DFT results

According to r2SCAN+rVV10, SiMe2(NMe2)2 adsorbed on bare In0.5Ga0.5As(110) (0.69 intact molecules per nm²) (remark: the alloy is an ordered stand-in) has a shortest bond from adsorbate N to surface In of 2.39 Å, a largest change in Si-N bond length on adsorption of 0.101 Å, a largest change in C-N bond length on adsorption of 0.033 Å and a largest change in Si-C bond length on adsorption of -0.015 Å.